Calculated properties

Compound & Space group & System & Functional & Remark & Result \\
\hline
monoclinic ZrO2 & P21/c & La on Zr's site next to Y on Zr's site, charge -1, spin 1/2, about C1 symmetry, nucleus: La with 7 O at 2.26 to 2.45 Å, part of the defect, 2.31 Å from the atom with the most spin & HSE06 & this charge is never the stable one & site spin magnetisation (Voronoi-cell integration) 0.031 electrons; s-orbital spin population in the atom's PAW sphere 0.004 electrons; p-orbital spin population in the atom's PAW sphere 0.020 electrons; integrated d spin density inside the atomic PAW sphere 0.006 electrons; atomic f spin population ρ$_{f}$ (PAW sphere) 0.004 electrons \\
polar orthorhombic HfO$_{2}$ & Pca2$_{1}$, #29 & O vacancy next to a Ti dopant on a Hf site, charge -2, spin 1, on the O site with 4 Hf at a mean 2.18 Å, about C1 symmetry, nucleus: Hf with 6 O at 2.06 to 2.22 Å, 3.21 Å from the atom with the most spin & DD-PBE0 on HSE06 geometries & the electron may be partly the host's own & site spin magnetisation (Voronoi-cell integration) 0.028 electrons \\
h-BN & P6$_{3}$/mmc, #194 & Be dopant on a B site next to an Al dopant on a B site, at the measured lattice, charge 0, spin 1/2, about C1 symmetry, nucleus: Al with 4 N at 1.75 to 2.03 Å, part of the defect, 1.79 Å from the atom with the most spin & HSE06 & - & site spin magnetisation (Voronoi-cell integration) 0.008 electrons; s-orbital spin population in the atom's PAW sphere -0.004 electrons; p-orbital spin population in the atom's PAW sphere 0.003 electrons; integrated d spin density inside the atomic PAW sphere 0.011 electrons \\
tetragonal rutile SnO$_{2}$ & - & Zn dopant on a Sn site next to a Ga dopant on a Sn site, charge -2, spin 1/2, about Cs symmetry, nucleus: Sn with 6 O at 1.99 to 2.11 Å, 3.71 Å from the atom with the most spin & HSE06 & - & site spin magnetisation (Voronoi-cell integration) 0.000 electrons \\
Hf1 O4 Zr1 & Pc, #7 & O vacancy next to a La dopant on a Hf site, polar orthorhombic phase, Hf and Zr in alternate (001) planes, charge 0, spin 1/2, on the O site with 2 Hf and 1 Zr at a mean 2.11 Å, about C1 symmetry, nucleus: Hf with 6 O at 2.03 to 2.22 Å, 3.6 Å from the atom with the most spin & r²SCAN on HSE06 geometries & - & site spin magnetisation (Voronoi-cell integration) 0.143 electrons \\
MgO & Fm-3m & Ti on Mg's site next to a vacancy of O, charge -1, spin 3/2, about C4v symmetry, nucleus: Ti with 5 O at 2.23 to 2.36 Å, part of the defect and with the most spin & PBEsol on HSE06 geometries & not a gapped ground state in this method & site spin magnetisation (Voronoi-cell integration) 2.031 electrons \\
zircon-type ZrSiO$_{4}$ & - & O vacancy, charge +1, spin 1/2, about Cs symmetry, nucleus: Si with 3 O at 1.61 Å, with the most spin & DD-PBE0 on HSE06 geometries & this charge is never the stable one & site spin magnetisation (Voronoi-cell integration) 0.525 electrons \\
α-quartz SiO$_{2}$ & P3$_{2}$21, #154 & Sn dopant on a Si site next to a S dopant on an O site, charge +1, spin 1/2, about C1 symmetry, nucleus: Sn with 3 O at 1.88 to 1.91 Å and 1 S at 2.45 Å, part of the defect, 2.45 Å from the atom with the most spin & PBEsol on HSE06 geometries & - & site spin magnetisation (Voronoi-cell integration) -0.004 electrons \\
HfSiO4 & I41/amd & B on Si's site next to Si on Hf's site, charge 0, spin 1/2, about C1 symmetry, nucleus: Hf with 8 O at 2.00 to 2.49 Å, 2.49 Å from the atom with the most spin & PBEsol on HSE06 geometries & a lower, rearranged state exists & site spin magnetisation (Voronoi-cell integration) -0.009 electrons \\
Si & - & substitutional Te impurity next to a substitutional Sb impurity, charge 0, spin 1/2, about C3v symmetry, nucleus: Si with 4 Si at 2.36 Å, 4.46 Å from the atom with the most spin, mean of 3 alike & r²SCAN on HSE06 geometries & the cell is far too small for this state & site spin magnetisation (Voronoi-cell integration) 0.002 electrons \\
zinc-blende SiGe & F-43m & interstitial Mn, an ordered alloy, charge +1, spin 2, about C3v symmetry, nucleus: Ge with 4 Si at 2.39 to 2.47 Å and 1 Mn at 2.83 Å, 2.83 Å from the atom with the most spin, mean of 3 alike & DD-PBE0 on HSE06 geometries & - & site spin magnetisation (Voronoi-cell integration) -0.004 electrons \\
4H-SiC & P6$_{3}$mc, #186 & C self-interstitial next to a Ti dopant on a Si site, 4H polytype, charge +1, spin 1/2, on the quasi-cubic site of Si, about Cs symmetry, nucleus: Si with 4 C at 1.84 to 1.89 Å, 3.26 Å from the atom with the most spin, mean of 2 alike & r²SCAN on HSE06 geometries & this charge is never the stable one & site spin magnetisation (Voronoi-cell integration) 0.003 electrons \\
β-Ga$_{2}$O$_{3}$ & C2/m, #12 & Os dopant on a Ga site, charge +1, spin 1, on the Ga site with 6 O at a mean 2.00 Å, about Cs symmetry, nucleus: Os with 6 O at 1.96 to 2.06 Å, part of the defect and with the most spin & DD-PBE0 on HSE06 geometries & - & site spin magnetisation (Voronoi-cell integration) 1.509 electrons \\
hexagonal La$_{2}$O$_{3}$ & - & O self-interstitial next to a Hf dopant on a La site, charge +2, spin 1/2, about C1 symmetry, nucleus: La with 8 O at 2.34 to 3.14 Å, 4.88 Å from the atom with the most spin & r²SCAN on HSE06 geometries & - & site spin magnetisation (Voronoi-cell integration) 0.003 electrons \\
θ-Al$_{2}$O$_{3}$ & C2/m, #12 & Mg dopant on an Al site next to a Hf dopant on an Al site, charge -1, spin 1/2, on the Al site with 6 O at a mean 1.93 Å and the Al site with 6 O at a mean 1.93 Å, about C1 symmetry, nucleus: Hf with 6 O at 2.05 to 2.26 Å, part of the defect and with the most spin & DD-PBE0 on HSE06 geometries & - & site spin magnetisation (Voronoi-cell integration) 0.426 electrons \\
zinc-blende GaAs & F-43m & interstitial Fe, charge +2, spin 2, about C3v symmetry, nucleus: Ga with 4 As at 2.43 to 2.54 Å and 1 Fe at 2.86 Å, 2.86 Å from the atom with the most spin, mean of 3 alike & DD-PBE0 on HSE06 geometries & - & site spin magnetisation (Voronoi-cell integration) 0.018 electrons \\